Simulation summary

crystal & case & functional & remark & result \\
\hline
2-atom niobium nucleus on the clean monoclinic HfO$_{2}$($\bar{1}$11) surface & most stable flat-lying geometry & r²SCAN+rVV10 & - & smallest Nb-Nb separation within the cluster 2.25 Å; minimum distance to surface O atoms 2.08 Å; net Bader charge of the cluster 0.60 e; net spin magnetization of the cluster by Hirshfeld partitioning 1.9 μB; cluster adhesion energy referenced to the unrelaxed gas-phase cluster in its supported shape (positive means bound) 4.73 eV \\
5-atom niobium cluster on the bare (0001) face of β-Si$_{3}$N$_{4}$ & most stable flat-lying geometry & r²SCAN+rVV10 & the surface is metastable, as it has a lower form; the flat form isn't level & smallest Nb-Nb separation within the cluster 2.32 Å; minimum distance to surface N atoms 1.96 Å; net Bader charge of the cluster 4.38 e; net spin magnetization of the cluster by Hirshfeld partitioning 2.7 μB; cluster adhesion energy referenced to the unrelaxed gas-phase cluster in its supported shape (positive means bound) 24.20 eV \\
Nb_6 on the α-cristobalite SiO$_{2}$(101) surface, surface F concentration 4.9 nm⁻² & most stable flat-lying geometry & r²SCAN+rVV10 & may include a change of the surface itself & smallest Nb-Nb separation within the cluster 2.17 Å; minimum distance to surface F atoms 2.13 Å; net Bader charge of the cluster 2.07 e; net spin magnetization of the cluster by Hirshfeld partitioning 0.0 μB; cluster adhesion energy referenced to the unrelaxed gas-phase cluster in its supported shape (positive means bound) 2.36 eV \\
2-atom Nb cluster on Ru(0001) covered by a full monolayer of H in fcc hollow sites & most stable flat-lying geometry & r²SCAN+rVV10 & - & smallest Nb-Nb separation within the cluster 2.89 Å; minimum distance to surface H atoms 2.05 Å; net Bader charge of the cluster 1.80 e; net spin magnetization of the cluster by Hirshfeld partitioning 0.0 μB; cluster adhesion energy referenced to the unrelaxed gas-phase cluster in its supported shape (positive means bound) 8.31 eV \\
a 4-atom Nb cluster on bare rutile TiO2(110) & lowest heaped or upright form & r²SCAN+rVV10 & depends on the slab's thickness & smallest Nb-Nb separation within the cluster 2.51 Å; minimum distance to surface O atoms 2.03 Å; net Bader charge of the cluster 2.59 e; net spin magnetization of the cluster by Hirshfeld partitioning 0.5 μB; cluster adhesion energy referenced to the unrelaxed gas-phase cluster in its supported shape (positive means bound) 9.41 eV \\
Nb_6 cluster on the clean distorted cubic TaN(100) surface & most stable flat-lying geometry & PBEsol & a soft, vacancy-free slab, unlike the real crystal & smallest Nb-Nb separation within the cluster 2.61 Å; minimum distance to surface N atoms 2.05 Å; net Bader charge of the cluster 1.72 e; net spin magnetization of the cluster by Hirshfeld partitioning 0.0 μB; cluster adhesion energy referenced to the unrelaxed gas-phase cluster in its supported shape (positive means bound) 22.65 eV \\